{"compound": "(100) orthorhombic Rb2PdP2 surface", "space_group": "Cmcm", "system": "6.5 Å film", "method": "r2SCAN+SOC", "remark": "doubtful: it includes the strain energy of another functional's geometry", "surface energy σ [J/m2]": 0.2}
{"compound": "eta-Mn3N2", "space_group": "I4/mmm", "system": "(101) surface, 8.2 Å film", "method": "DFT-HSE06", "remark": "not the ground state", "net spin moment [μB per atom]": 2.5}
{"compound": "orthorhombic HfFe2Ni3", "space_group": "Imm2", "method": "PET-OMat-S (machine-learned potential)", "G_VRH [GPa]": 70.93, "VRH-averaged elastic modulus E [GPa]": 184.9, "highest phonon frequency at q = 0 for the cell used in the calculation [cm⁻¹]": 376.8, "mixing energy relative to HfFe5 and HfNi5 in the F-43m structure [meV per atom]": 51.30, "Poisson's ratio νH in the Hill approximation": 0.304, "longitudinal wave velocity of the polycrystalline aggregate [km/s]": 4.994}
{"compound": "tetragonal Au3SnSb2", "space_group": "I4/mmm", "method": "r2SCAN+SOC", "mean density of states in a window of roughly ±0.2 eV centred on EF [states/eV per atom]": 0.389}
{"compound": "rhombohedral HfS2", "space_group": "R-3m", "system": "two-dimensional structure, 3 layers", "method": "r2SCAN+D3(BJ)", "ionization potential [eV]": 6.7}
{"compound": "orthorhombic Nb3W3Mo2", "space_group": "Immm", "system": "neutral niobium on the tungsten site (next to 4 Mo, 2 Nb and 2 W), 32-atom cell", "method": "DFT-r2SCAN", "mean density of states in a window of roughly ±0.4 eV centred on EF [states/eV per atom]": 0.537}
{"compound": "Ba2WO3F4", "space_group": "Cc", "system": "Br substituting for O (site 3 of 3), 1 in 12", "method": "WC", "total spin moment ms of the cell [μ_B]": 1, "largest atomic spin magnetic moment [μ_B]": 0.529}
{"compound": "hexagonal FrScSe2", "space_group": "P6_3/mmc", "system": "phosphorus on the selenium site, 1 in 16", "method": "B1WC", "calculated widest gap in the density of states around EF [eV]": 1.456, "calculated E_gap (HOMO-LUMO) [eV]": 0.000, "total spin moment ms of the cell [μ_B]": 1, "largest atomic spin magnetic moment [μ_B]": 0.244}